Simulation summary

- ZnCd5O6 (No. 155): PET-OMat-S (machine-learned potential) (remark: doubtful: the cell and its end members may not have kept one structure) mixing energy relative to CdO and ZnO in the P63/mmc structure 19.25 meV atom⁻¹
- Zn5CdO6 (No. 155): r2SCAN meta-GGA (remark: doubtful: the cell and its end members may not have kept one structure) mixing energy relative to CdO and ZnO in the P63/mmc structure 26.28 meV atom⁻¹